DFT-r2SCAN predicts that Co at the Σ9 (221)[1-10] symmetric tilt grain boundary in fcc Cu (substituting for Cu 0.5 Å from the boundary plane, one solute atom per 0.77 nm²) (remark: this method missed its lab check) has a dopant or impurity segregation energy, bulk Cu substitutional site as zero (negative if trapped) of 0.09 eV.